DFT results

r2SCAN+rVV10 run on beryllium-doped wurtzite ZnO (50% of cation sites), stress-free, one quasi-random Zn24Be24O48 cell finished: cell volume per cation = 18.12 Å^3, c/a ratio = 1.615, internal parameter u averaged over the cell = 0.3794
r2SCAN+rVV10 run on polar orthorhombic (space group No. 29) Hf0.5Zr0.5O2 co-substituted with La (3.12% of cation sites) and Y (3.12% of cation sites) plus compensating O-site vacancies (1.56% of O sites), stress-free, one quasi-random Hf15Zr15LaYO63 cell, uniform polarization reversal with oxygen crossing the cation planes, through Pbcm finished: average volume per cation in the transition-state structure = 33.22 Å^3, theoretical bandgap energy (at the transition state) = 3.88 eV
r2SCAN+rVV10 run on antipolar orthorhombic (Pbca) HfO2 with Ti on 6.25% of the cation sites, clamped to the polar phase's (001) plane at -2% biaxial strain, in its own lowest orientation, one quasi-random Hf30Ti2O64 cell finished: cell volume per cation = 32.63 Å^3, mean in-plane stress (tensile positive) = 0.8 GPa
r2SCAN+rVV10 run on Hf0.5Zr0.5O2 in the tetragonal P42/nmc structure with Fe replacing 18.8% of the cations, charge-balanced by vacancies on 4.69% of the O sites, stress-free, one quasi-random Hf13Zr13Fe6O61 cell (remark: the tetragonal cell is distorted, and is tetragonal only on average) finished: cell volume per cation = 32.93 Å^3, total magnetic moment of the cell (spin only, ferromagnetic initialization) = 30 μB
r2SCAN+rVV10 run on Hf0.5Zr0.5O2 in the tetragonal P42/nmc structure with Y replacing 6.25% of the cations, charge-balanced by vacancies on 1.56% of the O sites, clamped to the polar phase's (001) plane at +1% biaxial strain, in its own lowest orientation, one quasi-random Hf15Zr15Y2O63 cell (remark: the tetragonal cell is distorted, and is tetragonal only on average) finished: cell volume per cation = 34.41 Å^3, mean in-plane stress (tensile positive) = 4.6 GPa
r2SCAN+rVV10 run on HfO2:Be (Pca2₁, 9.38% cation-site substitution, 4.69% of O sites vacant for charge balance), stress-free, one quasi-random Hf29Be3O61 cell, uniform polarization reversal with oxygen crossing the cation planes, through Pbcm (remark: the polar phase is strongly distorted; a more distorted form of the stress-free polar phase is lower; includes an atom's hop to another site) finished: average volume per cation in the transition-state structure = 32.52 Å^3, theoretical bandgap energy (at the transition state) = 4.01 eV
r2SCAN+rVV10 run on Y,Ce-codoped t-ZrO2 (P42/nmc) with 12.5% Y and 6.25% Ce on the cation sublattice and 3.12% of O sites vacant for charge compensation, stress-free, one quasi-random Zr26Y4Ce2O62 cell finished: cell volume per cation = 34.33 Å^3
r2SCAN+rVV10 run on lanthanum-doped wurtzite Ga0.75Sc0.25N (2.08% of cation sites), stress-free, one quasi-random Ga35Sc12LaN48 cell finished: cell volume per cation = 24.32 Å^3, c/a ratio = 1.588, internal parameter u averaged over the cell = 0.3839
r2SCAN+rVV10 run on monoclinic HfO2, space group P21/c, doped with barium (3.12% of cation sites) and containing 1.56% compensating oxygen vacancies, clamped to the polar phase's (111) plane at -1% biaxial strain, in its own lowest orientation, one quasi-random Hf31BaO63 cell finished: cell volume per cation = 34.85 Å^3, mean in-plane stress (tensile positive) = -0.6 GPa
r2SCAN+rVV10 run on gadolinium-doped wurtzite GaN (16.7% of cation sites), (0001) film at +2% biaxial strain, one quasi-random Ga40Gd8N48 cell, uniform polarization reversal through the layered hexagonal structure (remark: 4f levels left out) finished: average volume per cation in the transition-state structure = 24.26 Å^3, ratio of lattice constants c/a at the transition state = 1.482, theoretical bandgap energy (at the transition state) = 1.73 eV
r2SCAN+rVV10 run on wurtzite-structure AlN with 12.5% cation-site occupancy by zirconium and 4.17% charge-compensating metal-site vacancies, stress-free, one quasi-random Al40Zr6N48 cell, uniform polarization reversal through the layered hexagonal structure finished: average volume per cation in the transition-state structure = 20.71 Å^3, ratio of lattice constants c/a at the transition state = 1.283, theoretical bandgap energy (at the transition state) = 2.60 eV
r2SCAN+rVV10 run on Y/F co-substituted polar orthorhombic HfO2, Y at 12.5% of the cation sublattice and F at 6.25% of the anion sublattice, stress-free, one quasi-random Hf28Y4O60F4 cell, uniform polarization reversal with the polar and spacer layers swapping roles (remark: another path to the same state is lower) finished: average volume per cation in the transition-state structure = 36.05 Å^3, theoretical bandgap energy (at the transition state) = 5.34 eV
r2SCAN+rVV10 run on layered hexagonal AlN alloyed with Sc (25% of the cation sublattice), flat layers imposed, clamped to the wurtzite phase's (0001) plane at +1% biaxial strain, one quasi-random Al36Sc12N48 cell finished: cell volume per cation = 20.23 Å^3, c/a ratio = 1.358, mean in-plane stress (tensile positive) = -21.6 GPa
r2SCAN+rVV10 run on lanthanum-doped wurtzite Al0.67Sc0.33N (16.7% of cation sites), (0001) film at 0% biaxial strain, one quasi-random Al24Sc16La8N48 cell, lowest unconstrained path found for polarization reversal in 48 formula units finished: average volume per cation in the transition-state structure = 26.38 Å^3, ratio of lattice constants c/a at the transition state = 1.527, theoretical bandgap energy (at the transition state) = 2.55 eV
r2SCAN+rVV10 run on La,Ta-codoped polar orthorhombic ZrO2 (Pca2₁) with 12.5% La and 12.5% Ta on the cation sites, stress-free, one quasi-random Zr24La4Ta4O64 cell (remark: the polar phase is strongly distorted) finished: cell volume per cation = 35.55 Å^3, average polar anion displacement relative to the fluorite structure = 0.170 Å
r2SCAN+rVV10 run on ZrO2 in the tetragonal P42/nmc structure with Ag replacing 6.25% of the cations, charge-balanced by vacancies on 4.69% of the O sites, stress-free, one quasi-random Zr30Ag2O61 cell finished: cell volume per cation = 33.65 Å^3
r2SCAN+rVV10 run on polar orthorhombic (Pca21) Hf0.5Zr0.5O2 with Ce on 6.25% of the cation sites, (001) film at +2% biaxial strain, one quasi-random Hf15Zr15Ce2O64 cell, uniform polarization reversal with oxygen crossing the cation planes, through Pbcm finished: average volume per cation in the transition-state structure = 33.74 Å^3, theoretical bandgap energy (at the transition state) = 2.01 eV
r2SCAN+rVV10 run on Hf0.5Zr0.5O2 doped with 12.5% Nb (cation-site basis) in the polar orthorhombic Pca2_1 phase, with 3.12% cation vacancies (cation-site basis) as charge compensation, stress-free, one quasi-random Zr14Hf13Nb4O64 cell, uniform polarization reversal through the tetragonal structure (remark: the tetragonal structure is no minimum here, so the path may pass by others) finished: average volume per cation in the transition-state structure = 33.61 Å^3, theoretical bandgap energy (at the transition state) = 3.51 eV
r2SCAN+rVV10 run on polar orthorhombic (Pca21) HfO2, clamped to the polar phase's (101) plane at +1% biaxial strain, in its own lowest orientation finished: cell volume per cation = 33.49 Å^3, mean in-plane stress (tensile positive) = 3.9 GPa
r2SCAN+rVV10 run on antipolar o-HfO2 (Pbca) with 3.12% Be cation substitution compensated by 1.56% vacancies on the O sublattice, stress-free, one quasi-random Hf31BeO63 cell finished: cell volume per cation = 32.85 Å^3
r2SCAN+rVV10 run on AlN (wurtzite), Mg content 25% and Ge content 25% of cation sites, stress-free, one quasi-random Al24Mg12Ge12N48 cell finished: cell volume per cation = 22.10 Å^3, c/a ratio = 1.602, internal parameter u averaged over the cell = 0.3811
r2SCAN+rVV10 run on scandium-doped wurtzite AlN (33.3% of cation sites), (0001) film at -1% biaxial strain, one quasi-random Al32Sc16N48 cell finished: cell volume per cation = 22.83 Å^3, c/a ratio = 1.566, internal parameter u averaged over the cell = 0.3893, mean in-plane stress (tensile positive) = -3.1 GPa
r2SCAN+rVV10 run on tetragonal P42/nmc HfO2 with Ti substituting 12.5% of the cations, clamped to the polar phase's (001) plane at 0% biaxial strain, in its own lowest orientation, one quasi-random Hf28Ti4O64 cell (remark: the tetragonal cell is distorted, and is tetragonal only on average) finished: cell volume per cation = 32.78 Å^3, mean in-plane stress (tensile positive) = -2.5 GPa
r2SCAN+rVV10 run on Hf0.5Zr0.5O2:La (Pca2₁, 6.25% cation-site substitution, 1.56% of O sites vacant for charge balance), clamped to the polar phase's (001) plane at -3% biaxial strain, in its own lowest orientation, one quasi-random Hf15Zr15La2O63 cell finished: cell volume per cation = 33.61 Å^3, mean in-plane stress (tensile positive) = -5.0 GPa
r2SCAN+rVV10 run on Hf0.5Zr0.5O2, tetragonal, S.G. P42/nmc, clamped to the polar phase's (001) plane at +1% biaxial strain, in its own lowest orientation, one quasi-random Hf16Zr16O64 cell finished: cell volume per cation = 34.02 Å^3, mean in-plane stress (tensile positive) = 4.8 GPa
r2SCAN+rVV10 run on polar orthorhombic (Pca21) ZrO2 with Sc on 6.25% of the cation sites and compensating vacancies on 1.56% of the O sites, (111) film at +3% biaxial strain, one quasi-random Zr30Sc2O63 cell, uniform polarization reversal through the tetragonal structure (remark: the polar phase is strongly distorted; the tetragonal structure is distorted) finished: average volume per cation in the transition-state structure = 34.81 Å^3, theoretical bandgap energy (at the transition state) = 4.13 eV
r2SCAN+rVV10 run on HfO2 doped with 12.5% Mo (cation-site basis) in the polar orthorhombic Pca2_1 phase, with 6.25% cation vacancies (cation-site basis) as charge compensation, stress-free, one quasi-random Hf26Mo4O64 cell, lowest unconstrained path found for polarization reversal in 32 formula units (remark: the saddle is unconfirmed) finished: average volume per cation in the transition-state structure = 34.48 Å^3, theoretical bandgap energy (at the transition state) = 2.64 eV
r2SCAN+rVV10 run on cubic zinc-blende AlN with 16.7% of the cations substituted by Li and 16.7% by V, stress-free, one quasi-random Al32Li8V8N48 cell (remark: an electronic state is unsure) finished: cell volume per cation = 21.32 Å^3
r2SCAN+rVV10 run on polar orthorhombic (Pca21) HfO2 with Ta on 12.5% of the cation sites and compensating vacancies on 3.12% of the cation sites, stress-free, one quasi-random Hf27Ta4O64 cell, uniform polarization reversal with oxygen crossing the cation planes, through Pbcm finished: average volume per cation in the transition-state structure = 32.06 Å^3, theoretical bandgap energy (at the transition state) = 4.18 eV
r2SCAN+rVV10 run on ZrO2:Y (Pca2₁, 6.25% cation-site substitution, 1.56% of O sites vacant for charge balance), (001) film at +2% biaxial strain, one quasi-random Zr30Y2O63 cell, uniform polarization reversal through the tetragonal structure (remark: the tetragonal structure is no minimum here, so the path may pass by others) finished: average volume per cation in the transition-state structure = 35.26 Å^3, theoretical bandgap energy (at the transition state) = 4.07 eV
r2SCAN+rVV10 run on Ti-substituted Pca2₁ ZrO2, 9.38% of cation sites, stress-free, one quasi-random Zr29Ti3O64 cell, uniform polarization reversal with oxygen crossing the cation planes, through Pbcm finished: average volume per cation in the transition-state structure = 32.65 Å^3, theoretical bandgap energy (at the transition state) = 3.46 eV
r2SCAN+rVV10 run on polar orthorhombic (Pca21) ZrO2 with Sr on 6.25% of the cation sites and compensating vacancies on 3.12% of the O sites, (001) film at 0% biaxial strain, one quasi-random Zr30Sr2O62 cell finished: cell volume per cation = 34.42 Å^3, average polar anion displacement relative to the fluorite structure = 0.277 Å, mean in-plane stress (tensile positive) = 0.0 GPa